Calculated properties

Within HSE06 on r2SCAN+rVV10 geometries, tin-doped Hf₀.₅Zr₀.₅O₂ in the polar Pca2_1 phase, Sn on 6.25% of cation sites (stress-free, one quasi-random Hf15Zr15Sn2O64 cell, lowest unconstrained path found for polarization reversal in 32 formula units) is found to have a calculated E_gap (at the transition state) of 5.48 eV.
Within HSE06 on r2SCAN+rVV10 geometries, monoclinic (P21/c) HfO2 with La on 12.5% of the cation sites and Nb on 12.5% of the cation sites (stress-free, one quasi-random Hf24La4Nb4O64 cell) (remark: not checked against measurements) is found to have a calculated E_gap (counting any defect levels) of 4.27 eV.
an antiparallel bilayer of SnSe2 on GaSe in AbbA CbA stacking (sites lettered from the bottom, anions in capitals, strained to a common lattice) was studied in rev-vdW-DF2 with spin-orbit coupling (remark: not checked against measurements), where its calculated E_gap equals 0.46 eV.
Within r²SCAN, polar orthorhombic (Pca2_1) Hf₀.₅Zr₀.₅O₂, W on 6.25% of cation sites, compensating cation vacancies on 3.12% of cation sites (stress-free, one quasi-random Zr15Hf14W2O64 cell) (remark: not checked against measurements) is found to have a calculated E_gap (counting any defect levels) of 2.84 eV.
Within HSE06 on r2SCAN+rVV10 geometries, (Al, Ta)-codoped t-HfO₂ (P42/nmc) with dopants on 6.25% and 6.25% of cation sites, respectively (clamped to the polar phase's (001) plane at -2% biaxial strain, in its own lowest orientation, one quasi-random Hf28Al2Ta2O64 cell) (remark: not checked against measurements; the tetragonal cell is distorted, and is tetragonal only on average) is found to have a calculated E_gap (counting any defect levels) of 5.47 eV.
Within HSE06 on r2SCAN+rVV10 geometries, polar orthorhombic (Pca21) Hf0.5Zr0.5O2 with uncompensated vacancies on 3.12% of the O sites ((111) film at +2% biaxial strain, one quasi-random Hf16Zr16O62 cell) (remark: not checked against measurements) is found to have a calculated E_gap (counting any defect levels) of 2.26 eV.
rock-salt GaN with 18.8% Si substitution and 6.25% compensating cation vacancies (both per cation site) (stress-free, one quasi-random Ga36Si9N48 cell) was studied in r2SCAN+rVV10 (remark: the same calculation in HSE06 missed its lab check), where its calculated E_gap (counting any defect levels) equals 1.75 eV.
Within r²SCAN, Y/H co-substituted tetragonal Hf₀.₅Zr₀.₅O₂ of space group P42/nmc, with Y on 3.12% of cation sites and H on 1.56% of anion sites (stress-free, one quasi-random Zr16Hf15YO63H cell) (remark: not checked against measurements) is found to have a calculated E_gap (counting any defect levels) of 4.72 eV.
Within HSE06 on r2SCAN+rVV10 geometries, polar orthorhombic (Pca21) HfO2 with Ba on 3.12% of the cation sites and compensating vacancies on 1.56% of the O sites ((111) film at +3% biaxial strain, one quasi-random Hf31BaO63 cell) (remark: not checked against measurements) is found to have a calculated E_gap (counting any defect levels) of 5.62 eV.
polar orthorhombic (Pca21) ZrO2 with Sr on 3.12% of the cation sites and compensating vacancies on 1.56% of the O sites (clamped to the polar phase's (001) plane at -2% biaxial strain, in its own lowest orientation, one quasi-random Zr31SrO63 cell) was studied in HSE06 on r2SCAN+rVV10 geometries (remark: not checked against measurements), where its calculated E_gap (counting any defect levels) equals 5.14 eV.
Within DD-PBE0 on r2SCAN+rVV10 geometries, rock-salt-structured MgO with Mg-site Be substitution (4 in 16 f.u.) (one quasi-random cell, (111) film at +1% biaxial strain, space group P1) (remark: not checked against measurements; for one orientation of the dopants) is found to have a calculated E_gap of 7.77 eV.
Ca-substituted polar orthorhombic Hf₀.₅Zr₀.₅O₂ with Ca on 3.12% of cation sites and 1.56% of the O sites vacant to compensate it ((111) film at -1% biaxial strain, one quasi-random Zr16Hf15CaO63 cell, uniform polarization reversal with oxygen crossing the cation planes, through Pbcm) was studied in HSE06 on r2SCAN+rVV10 geometries, where its calculated E_gap (at the transition state) equals 4.78 eV.
wurtzite GaN with 8.33% Y on the cation sublattice ((0001) film at +2% biaxial strain, one quasi-random Ga44Y4N48 cell) was studied in HSE06 on r2SCAN+rVV10 geometries (remark: this method missed its lab check), where its calculated E_gap (counting any defect levels) equals 2.91 eV.
Within HSE06 on r2SCAN+rVV10 geometries, 3L MoS₂ (AbA CaC AbA) (sites lettered from the bottom, anions in capitals) (remark: not checked against measurements) is found to have a calculated E_gap of 1.59 eV.
Within HSE06 on r2SCAN+rVV10 geometries, a perovskite superlattice with SrTiO₃ and SrHfO₃ layered parallel to the (111) plane (1 and 1 cation planes in turn, stress-free, space group P21/c) (remark: not checked against measurements) is found to have a calculated E_gap of 4.39 eV.
Within PBEsol, magnesium and niobium co-doped GaN, hexagonal BN-like polymorph with planarity enforced, 4.17% and 2.08% of cation sites respectively (stress-free, one quasi-random Ga45Mg2NbN48 cell) (remark: the same calculation in HSE06 missed its lab check) is found to have a calculated E_gap (counting any defect levels) of 1.38 eV.
Within HSE06, O-deficient La-doped monoclinic Hf₀.₅Zr₀.₅O₂ (P21/c), 6.25% of cations replaced by La, 1.56% of O sites vacant to balance the dopant and 1.56% more vacant and uncompensated (stress-free, one quasi-random Hf15Zr15La2O62 cell) (remark: not checked against measurements) is found to have a calculated E_gap (counting any defect levels) of 1.27 eV.
wurtzite GaN with 16.7% In on the cation sublattice ((0001) film at 0% biaxial strain, one quasi-random Ga40In8N48 cell) was studied in r2SCAN+rVV10 (remark: the same calculation in HSE06 missed its lab check), where its calculated E_gap (counting any defect levels) equals 1.78 eV.
Within HSE06 on r2SCAN+rVV10 geometries, α-PbO₂-phase TiO₂ with 2 Sc on the Ti sublattice and 2 Cl on the O sublattice per 8-f.u. supercell (lowest arrangement found, stress-free, space group P-1) (remark: not checked against measurements; the α-PbO2-type cell is partly reconstructed; the α-PbO2-type cell's phonons weren't tested) is found to have a calculated E_gap of 4.17 eV.
Ge:Hf₀.₅Zr₀.₅O₂, monoclinic P21/c, with Ge on 6.25% of cation sites and uncompensated V_O on 3.12% of O sites (stress-free, one quasi-random Hf15Zr15Ge2O62 cell) was studied in HSE06 on r2SCAN+rVV10 geometries (remark: not checked against measurements), where its calculated E_gap (counting any defect levels) equals 3.29 eV.
Pb-substituted polar orthorhombic ZrO₂ with Pb on 3.12% of cation sites and 1.56% of the O sites vacant to compensate it (stress-free, one quasi-random Zr31PbO63 cell, uniform polarization reversal through the tetragonal structure) was studied in HSE06 on r2SCAN+rVV10 geometries, where its calculated E_gap (at the transition state) equals 4.01 eV.
B1-phase AlN with Li occupying 4.17% and V occupying 4.17% of cation sites (stress-free, one quasi-random Al44Li2V2N48 cell) was studied in HSE06 on r2SCAN+rVV10 geometries (remark: this method missed its lab check), where its calculated E_gap (counting any defect levels) equals 1.52 eV.
germanium-doped ZrO₂ in the polar Pca2_1 phase, Ge on 6.25% of cation sites ((001) film at +1% biaxial strain, one quasi-random Zr30Ge2O64 cell) was studied in HSE06 on r2SCAN+rVV10 geometries (remark: not checked against measurements), where its calculated E_gap (counting any defect levels) equals 5.47 eV.
antipolar orthorhombic (Pbca) HfO₂ doped with 6.25 cat.% Mn, charge-compensated by oxygen vacancies on 3.12% of the O sites (stress-free, one quasi-random Hf30Mn2O62 cell) was studied in HSE06 on r2SCAN+rVV10 geometries (remark: not checked against measurements), where its calculated E_gap (counting any defect levels) equals 3.75 eV.